Calculated properties

With DFT (PBEsol), we obtain for HfZr2MoC4 in No. 160 a ΔHf of -0.72 eV/atom.